Computed values

compound	case	method	Si–O distance to the leaving group [angstrom]	imaginary frequency magnitude [cm⁻¹]
TS2 for cleavage of the Si–O bond of the SiO2 model cluster Si(OH)3-OSiH3 by HF in water	4 further explicit waters, etchant at 1 mol/L, associative path; at this point: H transfer	B3LYP-D4/C-PCM	1.863	434